{"formula": "cubic MnPt₇", "sg": "Fm3̄m", "xc": "DFT-r2SCAN", "energy of formation [eV per atom]": -0.3}